DFT results

Ga7P4As3 [R3], +0.5% biaxial strain in the (0001) plane / GGA-PBEsol (remark: without LO-TO splitting) / top optical phonon: 366 cm⁻¹
CoPt$_{8}$Fe$_{7}$ [Cmmm] / GGA-PBE / net moment: 1.55 μB per atom